Relaxed structures from a DFT study of these cases:
- Fe on Ga's site with added H near the interface of amorphous SiO2 on amorphous InGaZnO4
- Fe on Ga's site near the interface of amorphous SiO2 on amorphous InGaZnO4

They can include metastable forms and reference structures, such as a clean host or a free molecule. Learned potentials proposed many of the starting structures, and made any amorphous part.

A periodic cell (FeGa19HIn20O150Si35Zn20, charge +1, net moment 5 μB), relaxed in r2SCAN:
246
Lattice="11 0 0 0 11 0 0 0 26.3236" pbc="T T T"
O 6.883 4.551 -0.002
Si 9.342 10.105 0.097
O 7.646 9.977 0.163
O 4.731 10.284 0.156
O 6.726 1.899 0.407
O 9.769 0.567 0.501
O 1.571 7.466 0.534
Zn 8.841 2.166 0.636
O 4.651 3.76 0.593
Zn 0.47 5.783 0.597
Ga 6.3 0.16 0.733
O 2.16 2.506 0.754
O 2.062 10.411 0.832
In 5.43 5.806 0.945
O 9.567 6.019 1.027
O 10.031 9.039 1.144
O 6.676 7.477 1.169
In 8.673 7.59 1.915
Ga 0.94 8.756 1.882
Zn 3.027 3.886 1.982
In 1.886 1.014 2.212
O 9.075 3.239 2.221
O 1.089 4.747 2.222
O 6.091 10.819 2.507
Zn 4.631 9.413 2.648
O 4.331 5.425 2.698
O 2.72 8.478 2.83
Ga 10.714 3.635 2.9
O 10.975 7.511 3.094
O 6.041 2.871 3.19
O 0.74 10.271 3.169
O 3.522 10.956 3.319
O 0.498 2.055 3.397
Zn 7.889 2.494 3.507
O 3.187 2.564 3.464
Zn 3.692 7.022 3.732
O 8.194 8.569 3.695
Ga 5.584 4.536 3.801
O 7.045 5.655 3.941
Zn 0.827 5.941 3.895
Zn 7.427 10.311 3.874
In 5.046 1.235 4.003
Ga 2.272 9.852 4.145
O 5.156 8.264 4.218
O 8.581 0.84 4.274
O 10.384 4.563 4.535
In 10.666 0.629 4.695
Zn 6.853 7.441 4.845
In 9.996 8.199 4.812
O 2.442 6.175 4.949
Ga 2.575 2.239 5.177
O 6.178 10.93 5.291
O 1.784 0.59 5.43
In 8.423 4.965 5.402
O 4.8 4.611 5.468
O 7.312 3.172 5.62
O 2.702 9.042 5.708
O 10.584 9.862 5.804
O 8.632 6.985 5.898
Zn 5.037 9.363 5.928
O 4.284 1.921 5.952
O 0.239 7.023 6.135
O 10.108 1.892 6.34
O 1.883 3.586 6.286
Ga 3.177 4.99 6.272
In 7.926 1.241 6.384
Zn 10.882 3.686 6.354
Ga 1.958 7.544 6.496
Ga 5.654 3.497 6.738
O 6.209 7.963 6.872
O 9.436 4.787 7.336
In 2.05 10.51 7.26
O 3.183 6.448 7.418
Ga 10.021 6.646 7.519
O 8.153 10.509 7.526
O 4.281 10.163 7.584
Ga 4.564 0.977 7.678
O 6.174 1.851 7.672
O 6.539 4.901 7.73
Zn 10.04 9.869 7.673
O 4.005 3.944 7.91
Ga 7.52 8.795 7.864
Zn 5.365 6.603 8.069
O 1.62 8.619 8.17
O 2.818 1.278 8.313
Zn 10.401 1.691 8.338
O 9.231 8.144 8.322
O 0.375 0.026 8.442
O 8.52 2.226 8.54
Ga 2.427 3.072 8.481
Ga 7.96 4.056 8.647
O 0.589 3.271 8.765
O 0.372 6.14 8.784
In 2.268 6.968 9.395
Ga 6.91 1.426 9.491
O 4.379 7.62 9.476
O 6.866 9.031 9.592
O 5.141 0.668 9.748
Ga 10.745 4.671 9.699
In 4.807 9.589 9.746
Zn 4.917 4.196 9.801
Zn 0.972 9.643 9.944
O 6.648 3.239 10.016
O 8.904 4.933 10.001
O 3.217 3.073 10.27
O 6.169 5.884 10.465
O 3.41 5.608 10.571
O 2.878 10.096 10.717
O 10.3 10.305 10.706
In 3.137 1.115 10.82
In 8.455 9.423 10.833
O 7.771 0.724 11.034
O 1.405 8.035 11.1
O 0.587 4.978 11.313
Fe 7.829 6.018 11.278
Ga 4.735 6.738 11.28
O 9.888 2.611 11.37
Ga 10.517 0.891 11.635
Zn 2.434 4.261 11.562
O 9.108 7.338 11.557
In 7.876 2.825 11.783
O 1.264 1.459 11.852
O 4.763 8.484 12.039
H 7.037 6.917 12.221
In 0.206 6.873 12.343
O 5.758 2.6 12.491
O 7.64 4.73 12.634
Zn 10.839 3.797 12.681
In 2.701 8.958 12.71
O 7.553 9.365 12.732
O 3.624 1.067 12.941
O 4.529 5.753 13.073
O 9.921 0.042 13.247
Zn 7.899 0.252 13.224
O 2.181 6.942 13.436
Si 5.09 1.446 13.477
O 2.377 4.237 13.462
Ga 5.761 9.156 13.53
O 5.949 0.097 13.601
O 10.287 5.477 13.629
Zn 8.546 7.895 13.579
O 10.444 8.402 13.638
O 1.347 10.257 13.8
In 1.747 1.518 13.92
O 8.228 2.085 13.875
In 5.963 4.376 13.853
Si 3.069 5.649 13.907
Si 10.776 9.915 14.083
O 10.885 2.568 14.162
O 6.658 7.826 14.524
O 4.055 9.246 14.492
O 5.146 2.559 14.675
Si 9.43 2.495 14.907
Si 9.776 5.411 15.158
O 9.068 3.99 15.438
O 8.675 6.626 15.356
O 3.434 5.66 15.488
O 6.358 5.316 15.555
O 10.252 10.044 15.614
Si 7.037 6.737 15.681
O 2.394 1.85 15.776
O 0.024 5.611 16.142
Si 4.053 9.643 16.089
O 9.585 1.521 16.177
O 5.32 10.632 16.261
O 2.724 10.393 16.614
O 7.832 10.677 16.589
Si 9.419 10.981 16.639
O 4.402 3.696 16.991
Si 3.599 5.09 17
O 4.32 8.377 17.035
Si 2.511 0.951 17.093
O 6.738 7.314 17.153
Si 6.448 0.164 17.279
O 6.283 1.775 17.386
O 2.103 4.896 17.614
Si 0.58 5.444 17.64
Si 4.942 2.519 17.946
Si 5.3 7.436 17.911
O 1.201 1.075 18.023
O 3.767 1.406 18.027
O 4.473 6.053 17.979
O 9.969 10.731 18.127
O 0.55 6.932 18.281
O 10.612 4.466 18.497
O 6.317 10.542 18.766
Si 10.956 0.706 18.967
O 10.067 2.011 19.319
O 5.323 3.12 19.401
O 5.697 8.055 19.36
O 2.559 8.018 19.643
Si 1.089 7.335 19.738
Si 10.356 3.521 19.787
Si 5.779 9.584 19.943
O 0.469 10.994 20.311
O 3.124 4.096 20.432
O 4.249 9.908 20.376
O 0.097 8.387 20.462
O 1.216 5.995 20.625
O 0.679 3.453 20.707
Si 4.697 3.874 20.672
O 9.13 4.08 20.712
O 5.322 5.356 20.896
Si 3.273 8.743 20.915
Si 1.753 4.563 21.121
Si 0.583 9.712 21.276
O 6.646 9.764 21.287
O 4.03 7.601 21.789
O 2.107 9.459 21.774
O 4.936 3.006 22.014
Si 5.035 6.38 22.115
Si 8.818 3.952 22.295
O 7.518 3.035 22.547
O 6.48 6.976 22.484
O 10.713 9.945 22.592
O 1.933 4.687 22.715
Si 6.668 10.363 22.813
O 6.008 0.838 22.885
O 8.906 8.059 22.869
Si 6.077 2.436 23.001
O 10.147 3.402 23.032
O 8.551 5.41 23.022
O 8.241 10.607 23.148
Si 7.877 6.884 23.245
O 4.399 5.516 23.361
Si 9.403 9.525 23.395
Si 2.939 5.03 23.917
O 5.99 9.382 23.884
O 5.753 2.897 24.526
Si 10.57 3.421 24.601
O 2.386 6.323 24.741
O 0.737 2.331 24.848
O 2.975 3.671 24.816
O 7.621 6.93 24.86
O 9.754 9.511 24.967
O 2.845 9.069 25.105
O 2.993 0.902 25.172
O 10.914 4.913 25.193
O 9.137 3.162 25.358
Si 2.246 2.351 25.457
In 8.723 5.262 25.663
Si 2.771 7.553 25.724
In 6.205 8.441 25.655
Si 3.144 10.452 25.936
Si 5.945 3.216 26.097
O 4.327 7.271 26.207

A periodic cell (FeGa19HIn20O150Si35Zn20, charge +1, net moment 3 μB), relaxed in r2SCAN:
246
Lattice="11 0 0 0 11 0 0 0 26.3236" pbc="T T T"
Si 9.328 10.102 0.116
O 4.744 10.292 0.089
O 7.635 9.985 0.187
O 6.73 1.906 0.42
O 9.777 0.565 0.492
O 1.555 7.479 0.516
Zn 8.846 2.165 0.614
O 4.65 3.763 0.582
Zn 0.457 5.79 0.585
Ga 6.284 0.169 0.725
O 2.155 2.52 0.73
O 2.084 10.43 0.81
In 5.412 5.812 0.923
O 9.552 6.027 1.001
O 6.652 7.483 1.156
O 10.012 9.041 1.17
In 8.642 7.583 1.899
Ga 0.914 8.74 1.884
Zn 3.007 3.894 1.963
In 1.868 1.018 2.182
O 9.06 3.245 2.198
O 1.068 4.752 2.213
O 6.044 10.817 2.492
O 4.301 5.434 2.678
Zn 4.594 9.409 2.652
O 2.693 8.476 2.828
Ga 10.695 3.638 2.885
O 10.959 7.495 3.093
O 0.712 10.27 3.139
O 6.008 2.877 3.175
O 3.49 10.954 3.314
O 0.479 2.056 3.378
O 3.151 2.562 3.434
Zn 7.858 2.507 3.47
Zn 3.658 7.018 3.73
O 8.17 8.578 3.672
Ga 5.553 4.544 3.782
Zn 7.398 10.318 3.844
O 7.014 5.662 3.916
Zn 0.804 5.93 3.9
In 5.011 1.241 3.984
Ga 2.232 9.862 4.139
O 8.548 0.852 4.239
O 5.125 8.262 4.22
O 10.357 4.553 4.527
In 10.627 0.626 4.66
Zn 6.834 7.451 4.824
In 9.97 8.198 4.794
O 2.415 6.166 4.956
Ga 2.513 2.225 5.138
O 6.162 10.942 5.269
O 1.73 0.57 5.398
O 4.762 4.611 5.449
In 8.399 4.974 5.376
O 7.282 3.19 5.603
O 2.638 9.036 5.699
O 10.543 9.866 5.787
O 4.216 1.904 5.904
O 8.599 6.992 5.863
Zn 5.028 9.378 5.91
O 0.215 7.03 6.129
O 10.08 1.862 6.331
O 1.826 3.571 6.259
Ga 3.134 4.962 6.266
In 7.897 1.245 6.354
Zn 10.824 3.664 6.361
Ga 1.937 7.533 6.502
Ga 5.63 3.517 6.713
O 6.186 7.981 6.865
In 1.955 10.489 7.243
O 9.401 4.812 7.323
O 3.184 6.438 7.413
Ga 10.008 6.647 7.51
O 8.094 10.514 7.532
Ga 4.472 0.969 7.622
O 6.093 1.849 7.593
Zn 9.974 9.863 7.642
O 4.237 10.141 7.552
O 6.478 4.937 7.714
O 3.936 3.91 7.879
Ga 7.49 8.782 7.888
Zn 5.285 6.602 7.968
O 2.721 1.25 8.222
O 1.626 8.6 8.19
O 9.208 8.133 8.3
Zn 10.319 1.668 8.357
Ga 2.344 3.027 8.441
O 8.448 2.273 8.459
O 0.29 10.985 8.475
Ga 7.914 4.106 8.646
O 0.513 3.258 8.746
O 0.388 6.134 8.766
Ga 6.795 1.495 9.358
In 2.289 6.947 9.411
O 4.421 7.56 9.501
O 6.838 9.034 9.616
O 5.036 0.688 9.666
Ga 10.718 4.691 9.676
In 4.759 9.579 9.683
Zn 4.814 4.107 9.78
O 6.585 3.294 9.949
O 8.891 4.926 10.005
Zn 0.92 9.62 9.974
O 3.129 3.024 10.224
O 3.465 5.542 10.586
O 6.295 5.915 10.62
O 2.862 10.081 10.714
O 7.633 0.744 10.824
In 8.326 9.77 10.826
In 3.153 1.096 10.895
O 10.31 10.328 10.854
O 1.415 7.993 11.106
O 0.566 4.944 11.312
Ga 4.752 6.694 11.339
O 9.785 2.509 11.417
Fe 7.832 5.935 11.449
Zn 2.377 4.214 11.536
O 9.131 7.077 11.736
Ga 10.601 0.89 11.829
In 7.759 2.663 11.767
O 1.301 1.578 11.939
O 4.78 8.454 12.044
O 5.778 2.551 12.44
In 0.272 6.838 12.412
H 7.078 6.766 12.435
Zn 10.642 3.803 12.613
O 7.664 4.678 12.619
In 2.73 8.96 12.721
O 7.632 9.418 12.762
O 3.656 1.061 12.974
O 4.59 5.667 13.099
O 9.938 0.038 13.405
O 2.245 6.857 13.413
Si 5.133 1.478 13.53
O 2.466 4.138 13.467
Ga 5.791 9.165 13.506
O 5.994 0.094 13.603
Zn 8.608 7.926 13.582
Zn 7.952 0.184 13.726
O 10.323 5.449 13.673
O 10.492 8.386 13.68
O 1.403 10.213 13.755
Si 3.136 5.585 13.917
In 1.938 1.939 13.972
O 8.238 2.113 13.974
In 5.879 4.135 13.99
O 10.889 2.631 14.124
Si 10.874 9.892 14.145
O 6.702 7.788 14.439
O 4.11 9.219 14.487
O 5.042 2.414 14.82
Si 9.494 2.529 14.956
Si 9.815 5.426 15.204
O 8.708 6.635 15.377
O 9.126 4.006 15.529
O 6.428 5.281 15.508
O 3.456 5.602 15.5
Si 7.06 6.719 15.627
O 10.387 10.01 15.699
O 2.134 1.978 15.946
Si 4.093 9.675 16.068
O 9.73 1.526 16.194
O 0.078 5.671 16.155
O 5.409 10.595 16.246
O 7.915 10.746 16.449
O 2.774 10.483 16.504
Si 9.519 10.991 16.651
Si 3.615 5.093 17.041
Si 2.494 0.975 17.13
O 4.438 3.725 17.066
O 6.709 7.347 17.066
O 4.289 8.429 17.061
Si 6.532 0.171 17.235
O 6.341 1.771 17.397
O 2.12 4.928 17.654
Si 0.606 5.498 17.662
Si 4.987 2.505 17.949
Si 5.305 7.475 17.88
O 3.809 1.397 17.998
O 4.483 6.096 17.977
O 1.28 0.916 18.194
O 9.938 10.751 18.179
O 0.586 6.991 18.291
O 10.608 4.537 18.502
O 6.479 10.51 18.71
Si 10.94 0.701 19.042
O 10.095 2.06 19.279
O 5.765 8.063 19.325
O 5.37 3.069 19.425
O 2.617 8.094 19.608
Si 1.167 7.377 19.735
Si 10.357 3.566 19.773
Si 5.884 9.593 19.897
O 4.356 9.952 20.316
O 3.138 4.011 20.418
O 0.306 0.029 20.453
O 0.179 8.396 20.508
O 1.347 6.02 20.581
O 0.672 3.501 20.697
Si 4.716 3.842 20.67
O 9.126 4.104 20.703
O 5.287 5.35 20.871
Si 3.348 8.818 20.868
Si 1.794 4.565 21.096
Si 0.628 9.726 21.335
O 6.737 9.77 21.25
O 4.072 7.654 21.75
O 2.199 9.576 21.715
O 4.957 3.006 22.032
Si 5.039 6.399 22.077
Si 8.83 3.966 22.288
O 6.502 6.961 22.427
O 7.537 3.046 22.546
O 1.954 4.699 22.691
O 10.842 9.833 22.721
Si 6.761 10.366 22.777
O 6.078 0.831 22.866
O 8.92 8.048 22.867
Si 6.108 2.429 23.001
O 10.163 3.415 23.015
O 8.561 5.413 23.037
O 8.34 10.614 23.094
Si 7.873 6.888 23.234
O 4.401 5.561 23.343
Si 9.449 9.493 23.416
O 6.095 9.373 23.845
Si 2.947 5.053 23.898
O 5.772 2.876 24.529
Si 10.578 3.43 24.584
O 2.377 6.338 24.723
O 0.748 2.343 24.823
O 2.987 3.694 24.798
O 7.59 6.929 24.843
O 9.715 9.466 25.002
O 3.002 0.922 25.143
O 2.835 9.083 25.079
O 10.915 4.921 25.182
O 9.143 3.163 25.338
Si 2.256 2.37 25.432
In 8.715 5.265 25.633
In 6.198 8.457 25.639
Si 2.757 7.57 25.707
Si 3.148 10.47 25.903
Si 5.951 3.218 26.096
O 4.312 7.288 26.194
O 6.883 4.556 26.316

A periodic cell (FeGa19HIn20O150Si35Zn20, charge -1, net moment 3 μB), relaxed in r2SCAN:
246
Lattice="11 0 0 0 11 0 0 0 26.3236" pbc="T T T"
O 6.872 4.565 0.013
Si 9.306 10.092 0.088
O 4.753 10.329 0.05
O 7.614 9.987 0.158
O 9.746 0.575 0.375
O 6.713 1.915 0.407
O 1.547 7.512 0.523
Zn 8.848 2.172 0.634
O 4.627 3.786 0.565
Zn 0.464 5.809 0.576
Ga 6.28 0.179 0.733
O 2.166 2.542 0.721
O 2.109 10.47 0.823
In 5.404 5.82 0.956
O 9.565 6.072 0.98
O 6.661 7.479 1.149
O 9.994 9.075 1.176
In 8.651 7.588 1.93
Ga 0.927 8.752 1.923
Zn 3 3.917 2.002
In 1.933 1.051 2.208
O 9.041 3.319 2.153
O 1.081 4.786 2.183
O 6.081 10.797 2.493
O 4.32 5.433 2.706
Zn 4.655 9.4 2.74
O 2.726 8.49 2.835
Ga 10.689 3.679 2.853
O 5.983 2.882 3.147
O 10.951 7.527 3.101
O 0.415 2.047 3.236
O 0.742 10.269 3.163
O 3.549 10.96 3.339
O 3.124 2.551 3.436
Zn 7.864 2.615 3.487
O 8.15 8.567 3.672
Ga 5.589 4.547 3.82
Zn 3.671 7.025 3.77
Zn 7.483 10.343 3.841
O 7.045 5.668 3.944
Zn 0.816 5.965 3.918
In 5.09 1.226 4.041
O 8.564 0.924 4.175
Ga 2.275 9.885 4.156
O 5.144 8.242 4.282
O 10.372 4.612 4.472
In 10.65 0.68 4.621
In 9.953 8.251 4.81
O 2.433 6.167 4.947
Zn 6.852 7.433 4.912
Ga 2.584 2.221 5.186
O 6.255 10.895 5.281
O 1.732 0.578 5.389
O 7.343 3.194 5.503
O 4.807 4.598 5.482
In 8.414 4.989 5.483
O 2.619 9.055 5.714
O 10.145 10.018 5.769
O 4.258 1.849 5.911
O 8.62 7.008 5.882
Zn 5.098 9.344 5.979
O 0.209 7.147 6.12
O 10.168 1.973 6.237
O 1.904 3.601 6.218
In 8.007 1.291 6.318
Zn 10.942 3.769 6.285
Ga 3.186 5.001 6.306
Ga 1.923 7.575 6.551
Ga 5.705 3.565 6.785
O 6.26 7.965 6.953
O 9.587 4.852 7.303
In 2.1 10.56 7.282
O 6.22 1.881 7.525
O 2.971 6.391 7.465
Ga 10.031 6.725 7.53
O 4.283 10.169 7.535
O 6.753 4.916 7.639
Ga 4.619 0.981 7.702
Zn 9.998 10.012 7.715
O 7.977 10.723 7.81
O 4.083 3.963 7.916
Ga 7.505 8.895 7.928
O 9.245 8.279 8.233
O 1.642 8.697 8.213
O 2.863 1.321 8.278
Zn 10.528 1.817 8.272
O 0.387 0.109 8.381
O 8.64 2.251 8.383
Zn 5.788 6.574 8.481
Ga 2.546 3.098 8.57
Ga 8.005 4.003 8.724
O 0.714 3.357 8.794
O 0.342 6.29 8.837
Ga 7.11 1.209 9.237
In 2.303 7.008 9.429
O 4.394 7.606 9.479
O 5.227 0.627 9.6
Ga 10.782 4.757 9.652
O 6.872 8.878 9.661
In 4.834 9.566 9.761
O 6.749 3.064 9.862
Zn 5.067 4.053 10.005
O 8.972 4.896 10
Zn 1.042 9.672 9.974
O 3.333 3.076 10.337
O 6.103 5.757 10.393
O 3.284 5.674 10.698
O 2.954 10.145 10.734
O 10.402 10.309 10.741
O 7.801 0.52 10.83
In 8.507 9.422 10.865
In 3.291 1.136 11.005
O 1.447 8.065 11.139
O 0.525 4.95 11.344
Ga 4.757 6.649 11.321
O 9.774 2.454 11.369
O 9.191 7.352 11.361
Fe 8.033 5.911 11.513
Zn 2.343 4.247 11.558
Ga 10.623 0.86 11.729
In 7.713 2.508 11.72
O 1.332 1.57 11.899
O 4.773 8.409 12.075
O 5.662 2.377 12.278
In 0.19 6.889 12.317
Zn 10.46 3.825 12.549
O 7.589 4.441 12.537
H 7.271 6.691 12.604
In 2.724 8.894 12.749
O 7.582 9.333 12.76
O 3.604 1.036 13.123
O 4.564 5.641 13.103
O 9.952 10.992 13.3
O 2.177 6.82 13.431
Zn 7.942 0.108 13.504
Si 5.132 1.46 13.535
O 2.444 4.116 13.497
Zn 8.468 7.748 13.495
Ga 5.773 9.136 13.535
O 5.96 0.053 13.616
O 10.14 5.499 13.593
O 10.35 8.324 13.663
O 1.352 10.083 13.769
In 1.867 1.999 13.947
O 8.205 1.986 13.944
In 5.992 4.17 13.884
Si 3.109 5.573 13.914
O 10.828 2.665 14.087
Si 10.802 9.821 14.091
O 4.065 9.197 14.515
O 6.649 7.925 14.661
O 5.202 2.471 14.771
Si 9.43 2.481 14.902
Si 9.711 5.392 15.151
O 8.641 6.599 15.44
O 9.019 3.962 15.452
O 6.312 5.334 15.49
O 3.393 5.628 15.511
O 10.292 9.986 15.641
Si 6.999 6.733 15.701
O 2.123 1.943 15.926
O 0.009 5.569 16.092
Si 4.062 9.662 16.079
O 9.7 1.51 16.167
O 5.339 10.636 16.264
O 7.867 10.728 16.525
O 2.735 10.442 16.562
Si 9.47 10.973 16.613
Si 3.566 5.088 17.024
Si 2.47 0.96 17.12
O 4.4 3.725 17.06
O 4.312 8.427 17.082
Si 6.48 0.172 17.249
O 6.701 7.239 17.211
O 6.314 1.774 17.429
O 2.063 4.881 17.631
Si 0.55 5.448 17.596
Si 4.951 2.507 17.939
Si 5.264 7.439 17.928
O 3.777 1.399 17.998
O 4.385 6.089 18.014
O 9.947 10.73 18.134
O 1.266 0.948 18.204
O 0.537 6.95 18.225
O 10.557 4.513 18.482
O 6.389 10.503 18.728
Si 10.913 0.689 19.009
O 10.055 2.038 19.278
O 5.319 3.07 19.425
O 5.677 8.048 19.386
O 2.551 8.088 19.567
Si 1.105 7.357 19.668
Si 10.318 3.547 19.754
Si 5.803 9.592 19.912
O 4.274 9.95 20.339
O 0.263 0.008 20.426
O 0.106 8.375 20.438
O 3.097 4.013 20.451
O 1.291 6.017 20.543
O 0.63 3.502 20.689
Si 4.678 3.836 20.672
O 9.087 4.081 20.69
Si 3.274 8.791 20.844
O 5.26 5.34 20.866
Si 1.74 4.577 21.091
Si 0.554 9.69 21.291
O 6.663 9.787 21.262
O 3.994 7.624 21.726
O 2.114 9.519 21.701
O 4.934 2.998 22.032
Si 4.988 6.395 22.06
Si 8.796 3.948 22.275
O 6.443 6.967 22.42
O 7.518 3.005 22.534
O 1.887 4.75 22.687
O 10.766 9.802 22.675
O 8.861 8.024 22.84
Si 6.701 10.357 22.794
O 6.029 0.825 22.912
Si 6.079 2.426 23.012
O 10.134 3.42 23.01
O 8.499 5.396 22.998
O 8.284 10.59 23.11
Si 7.816 6.866 23.22
O 4.353 5.558 23.324
Si 9.392 9.461 23.404
O 6.041 9.345 23.844
Si 2.898 5.076 23.892
O 5.761 2.912 24.527
Si 10.553 3.446 24.582
O 2.357 6.366 24.73
O 0.726 2.362 24.823
O 2.952 3.709 24.771
O 7.552 6.909 24.829
O 9.683 9.409 24.985
O 2.981 0.94 25.122
O 2.83 9.106 25.087
O 10.895 4.94 25.165
O 9.122 3.181 25.339
Si 2.237 2.387 25.432
In 8.696 5.275 25.657
Si 2.751 7.595 25.719
In 6.179 8.461 25.655
Si 3.152 10.499 25.904
Si 5.935 3.234 26.104
O 4.302 7.294 26.2

A periodic cell (FeGa19HIn20O150Si35Zn20, charge +2, net moment 4 μB), relaxed in r2SCAN:
246
Lattice="11 0 0 0 11 0 0 0 26.3236" pbc="T T T"
Si 9.338 10.08 0.148
O 4.764 10.258 0.121
O 7.648 9.953 0.261
O 6.749 1.878 0.368
O 9.796 0.543 0.509
O 1.592 7.457 0.524
Zn 8.867 2.146 0.583
O 4.682 3.723 0.558
Zn 0.484 5.777 0.593
Ga 6.298 0.156 0.745
O 2.184 2.497 0.751
O 2.103 10.401 0.829
In 5.436 5.768 0.899
O 9.575 6.008 1.002
O 6.652 7.45 1.164
O 10.052 9.023 1.187
In 8.646 7.571 1.863
Ga 0.952 8.728 1.882
Zn 3.043 3.868 1.973
In 1.894 0.995 2.201
O 9.111 3.221 2.177
O 1.105 4.729 2.219
O 6.059 10.828 2.522
O 4.338 5.404 2.68
Zn 4.618 9.406 2.658
O 2.748 8.462 2.834
Ga 10.736 3.612 2.882
O 0.032 7.474 3.102
O 6.055 2.853 3.211
O 0.748 10.253 3.159
O 0.524 2.043 3.42
Zn 7.905 2.489 3.437
O 3.511 10.949 3.351
O 3.19 2.564 3.472
O 8.204 8.582 3.63
Zn 3.704 6.998 3.728
Ga 5.593 4.526 3.788
Zn 7.446 10.322 3.837
O 7.061 5.634 3.879
Zn 0.861 5.904 3.893
In 5.04 1.23 4.017
O 5.163 8.257 4.247
Ga 2.263 9.831 4.152
O 8.576 0.863 4.255
O 10.402 4.524 4.535
In 10.65 0.61 4.683
Zn 6.875 7.442 4.747
In 9.991 8.153 4.771
O 2.464 6.141 4.972
Ga 2.533 2.196 5.161
O 6.231 10.943 5.307
In 8.452 4.984 5.356
O 1.732 0.556 5.455
O 4.839 4.619 5.481
O 7.338 3.219 5.67
O 2.671 9.016 5.712
O 8.572 7.003 5.825
O 10.478 9.842 5.763
O 4.232 1.871 5.931
Zn 5.083 9.376 5.932
O 0.24 6.989 6.13
O 1.863 3.552 6.321
Ga 3.195 4.95 6.275
In 7.897 1.221 6.371
O 10.069 1.838 6.375
Zn 10.835 3.629 6.352
Ga 1.967 7.507 6.503
Ga 5.729 3.566 6.763
O 6.22 8.009 6.931
O 9.437 4.813 7.335
In 2.039 10.469 7.283
O 3.251 6.434 7.425
Ga 4.539 0.997 7.643
O 6.154 1.902 7.643
Ga 10.122 6.597 7.565
Zn 10.018 9.843 7.623
O 4.273 10.167 7.558
O 8.114 10.515 7.646
O 3.987 3.903 7.883
O 6.511 4.955 7.858
Ga 7.594 8.751 7.856
Zn 5.286 6.627 7.96
O 1.629 8.556 8.158
O 2.773 1.266 8.293
O 9.282 8.086 8.291
Zn 10.331 1.634 8.387
Ga 2.368 3.054 8.395
O 0.324 10.965 8.449
O 8.485 2.29 8.578
Ga 8 4.115 8.698
O 0.548 3.195 8.798
O 0.528 6.075 8.783
In 2.389 6.988 9.438
Ga 6.851 1.561 9.461
O 4.487 7.645 9.502
O 5.098 0.711 9.647
Ga 10.905 4.648 9.749
O 6.973 8.954 9.722
In 4.728 9.658 9.731
Zn 4.831 4.105 9.757
Zn 0.855 9.604 9.932
O 9.075 4.978 9.99
O 6.601 3.359 10.095
H 6.845 8.019 10.126
O 3.098 3.1 10.245
O 2.734 10.111 10.485
O 3.686 5.582 10.606
In 3.02 1.124 10.721
O 6.614 6.656 10.804
O 10.358 10.458 10.881
O 7.571 0.77 10.982
O 1.439 8.024 11.093
In 8.424 9.825 11.062
Fe 8.152 5.947 11.328
O 0.704 4.962 11.399
Ga 4.87 6.842 11.411
O 9.739 2.556 11.533
Zn 2.56 4.322 11.649
O 9.161 7.412 11.656
Ga 10.603 0.979 11.928
In 7.662 2.68 12.039
O 4.791 8.701 11.967
O 1.365 1.571 12.095
O 7.681 4.755 12.423
In 0.264 6.944 12.422
O 3.846 0.395 12.51
In 2.773 9.222 12.639
Zn 10.717 3.808 12.665
O 5.653 2.521 12.837
O 7.625 9.486 12.935
O 4.616 6.163 13.152
Si 4.906 1.172 13.439
O 9.93 0.044 13.461
O 2.15 7.138 13.513
O 2.848 4.413 13.567
O 10.321 5.484 13.639
Zn 8.557 7.904 13.625
Ga 5.761 9.158 13.563
O 10.472 8.413 13.764
O 5.979 0.068 13.91
Si 3.205 6.006 13.941
O 1.387 10.3 13.877
Zn 7.932 0.172 14.006
O 8.265 2.081 14.086
In 1.842 1.531 14.185
O 10.93 2.616 14.175
Si 10.84 9.909 14.229
O 6.601 7.674 14.342
In 4.919 3.867 14.398
O 4.063 9.207 14.531
O 3.989 1.921 14.577
Si 9.536 2.529 15.022
O 6.388 5.003 15.129
Si 9.784 5.442 15.168
O 8.567 6.537 15.263
Si 6.893 6.481 15.415
O 3.538 5.858 15.547
O 9.188 4.009 15.565
O 10.372 10.033 15.783
Si 4.043 9.578 16.13
O 1.688 1.775 16.168
O 10.998 5.798 16.151
O 9.734 1.548 16.283
O 5.386 10.422 16.405
O 7.892 10.797 16.435
O 2.76 10.422 16.605
Si 9.502 0.018 16.727
O 4.368 3.743 16.781
O 6.541 7.008 16.901
Si 3.55 5.166 17.029
O 4.195 8.27 17.048
Si 6.501 0.175 17.25
O 6.191 1.778 17.212
Si 2.356 0.861 17.284
O 2.052 4.906 17.548
Si 0.544 5.524 17.637
Si 4.888 2.552 17.825
Si 5.276 7.368 17.843
O 3.692 1.496 17.976
O 4.422 6.002 18.098
O 0.594 6.986 18.317
O 9.861 10.739 18.258
O 1.317 0.65 18.5
O 10.582 4.532 18.474
O 6.549 10.645 18.774
Si 10.865 0.633 19.187
O 5.311 3.232 19.224
O 5.881 8.098 19.163
O 10.1 2.055 19.279
O 2.635 8.069 19.605
Si 10.364 3.564 19.758
Si 1.186 7.362 19.759
Si 5.94 9.59 19.852
O 4.396 9.921 20.224
O 3.155 4.008 20.432
O 0.21 8.383 20.537
O 0.065 0.002 20.647
Si 4.746 3.883 20.595
O 1.367 6.004 20.599
O 0.697 3.486 20.653
O 9.157 4.116 20.709
O 5.299 5.389 20.83
Si 3.371 8.835 20.834
Si 1.801 4.544 21.105
O 6.75 9.693 21.235
Si 0.625 9.696 21.407
O 2.232 9.647 21.647
O 4.107 7.686 21.733
O 5.09 2.973 21.882
Si 5.04 6.404 22.067
Si 8.881 3.95 22.297
O 7.62 2.992 22.549
O 6.504 6.93 22.457
O 1.934 4.649 22.703
Si 6.828 10.332 22.747
O 6.141 0.797 22.81
Si 6.168 2.396 22.94
O 8.936 7.999 22.872
O 10.947 9.675 22.853
O 10.23 3.42 23.008
O 8.422 10.569 23.014
O 8.569 5.378 23.065
O 4.379 5.53 23.291
Si 7.88 6.855 23.254
Si 9.481 9.43 23.438
Si 2.941 5.029 23.893
O 6.183 9.374 23.86
O 5.775 2.851 24.46
Si 10.621 3.411 24.584
O 2.387 6.326 24.709
O 0.778 2.313 24.839
O 3.002 3.678 24.807
O 7.609 6.907 24.864
O 9.656 9.422 25.033
O 2.863 9.065 25.087
O 3.035 0.901 25.17
O 10.953 4.895 25.2
O 9.175 3.139 25.314
Si 2.284 2.349 25.45
In 8.748 5.237 25.628
In 6.221 8.439 25.648
Si 2.783 7.546 25.701
Si 3.171 10.444 25.922
Si 5.967 3.187 26.035
O 4.34 7.249 26.17
O 6.901 4.523 26.26
